Within transition-state theory on r2SCAN+rVV10, the reaction O-[C3H9Si]* + InCp → O-In* + [C3H9Si]C5H5 (InCp = (cyclopentadienyl)indium) at a full inhibitor layer of (dimethylamino)trimethylsilane (bound by SiMe3(NMe2) + H* → SiC3H9* + C2H7N; 2.5 per nm²) on a-HfO2 with a surface OH coverage of 6.7 per nm² (A = 1.19 nm², P = 10 Pa) (remark: not checked against measurements; a higher saddle may lie on the way; from a constrained structure, not a true saddle; one patch of a glass that a learned potential made; with estimated vibrations) is found to have a log10 of the net rate per site in s⁻¹ at 150 °C, ignoring competing reactions of -24.1, a log10 of the net rate per site in s⁻¹ at 250 °C, ignoring competing reactions of -19.5 and a log10 of the net rate per site in s⁻¹ at 350 °C, ignoring competing reactions of -16.3.
Within optB88-vdW//r2SCAN+rVV10, the reaction CH3S* + H2 → MeSH + H* at a full inhibitor layer of methanethiol (bound by MeSH → CH3S* + ½ H2; 8.1 per nm²) on bare W(110) slab (supercell area of 1.48 nm²) (remark: r2SCAN+rVV10 missed its lab check on layers' densities and losses) is found to have a reaction energy to the adsorbed products, relative to the separated reactants of 0.75 eV, a ΔE_rxn (separated reactants → separated products) of 0.74 eV and an energy required to desorb the gaseous product of -0.01 eV.
Within rev-vdW-DF2//r2SCAN+rVV10, the reaction Mo(CO)5* + H2 → Mo(CO)4(H2)* + CO on methylated amorphous SiO2 (a model of SiOCH), with 2.8 Si-CH3 and 1.4 OH per nm², carrying the product of Mo(CO)6 → Mo(CO)5* + CO (supercell area of 1.45 nm²) (remark: not checked against measurements; one patch of a glass that a learned potential made; the slab may have a lower form) is found to have a reaction energy to the adsorbed products, relative to the separated reactants of 1.00 eV, a ΔE_rxn (separated reactants → separated products) of 1.22 eV and an energy required to desorb the gaseous product of 0.22 eV.
(1-ethyl-1,4-cyclohexadiene)(ethylbenzene)ruthenium adsorbed on bare Cu(111) (1.48 nm² cell) was studied in rev-vdW-DF2//r2SCAN+rVV10 (remark: this method missed its lab check on desorption), where its E_ads of the molecule (negative = bound) equals -0.93 eV.